DFT results

formula  space group  system  functional  remark  result
Rb₂Ag₂GeS₄  C2/c  As substituting for S (site 2 of 2), 1/16 substitution  HSE12  -  calculated E_LUMO − E_HOMO 1.573 eV; total spin magnetic moment of the cell 1 μB; largest atomic spin magnetic moment 0.346 μB
Li2O  Fm-3m  Si substituting for O, 1 in 16  DFT-LDA  -  calculated E_LUMO − E_HOMO 0.000 eV
orthorhombic magnesium tin nitride  -  vanadium substituting for Sn, 1/8 substitution  PBE0  -  calculated E_LUMO − E_HOMO 1.930 eV; total spin magnetic moment of the cell 1 μB; largest atomic spin magnetic moment 0.828 μB
GaBP₂  Pmc2₁  Ge substituting for Ga, 1/8 substitution  GGA-PBEsol  -  calculated E_LUMO − E_HOMO 0.000 eV
ordered In₀.₂₅Al₀.₇₅P₀.₇₅Sb₀.₂₅  R3m  Mg substituting for Al (next to 4 P), 1/12 substitution  DD-RSH-CAM  -  calculated E_LUMO − E_HOMO 0.000 eV
PNO  I212121  neutral P vacancy, 48-atom cell  DD-RSH-CAM  -  calculated E_LUMO − E_HOMO 2.931 eV; total spin magnetic moment of the cell 1 μB; largest atomic spin magnetic moment 0.393 μB
MnPtSe₄  C2/m  vanadium substituting for Mn, 1/6 substitution  rVV10  not the ground state; doubtful: the moment doesn't fit the electron count, so bands are partly filled on this k-mesh  calculated E_LUMO − E_HOMO 0.000 eV
Ag₃SbTe₄  Pmn2₁  -  r2SCAN+D3(BJ)  doubtful: the k-points may have missed a band edge, or a crossing of bands  calculated E_LUMO − E_HOMO 0.133 eV